[r²SCAN] monoclinic ZrO₂(001) fluorinated with 7.5 bridging F/nm², recoil ejection of O from the surface, outward normal impulse on the oxygen atom, bound to the surface via 3 zirconium neighbors and recessed 1.75 Å from the highest atom, 1.07 nm² simulation cell at 0 K: mean length of its O-Zr bonds to the surface (before the kick) = 2.12 Å, Bader charge of the kicked O (before the kick) = -1.32 e, mean Bader charge of the Zr bonded to it (before the kick) = 2.67 e